DFT results

Y3Bi5O12 in I-43m
functional: r2SCAN
shear elastic modulus: 42 GPa
Young's modulus (Y): 105 GPa

BaIrSn2Ge in I4mm, pair: Ge Sn
functional: PET-MAD, in a cluster expansion on structures that the potential relaxed and DFT didn't
disordering temperature T_dis (MLIP-CE): 910 K
antisite fraction at 1000 K from an MLIP-based cluster expansion: 30 %
E_ord (MLIP-CE): 30 meV per atom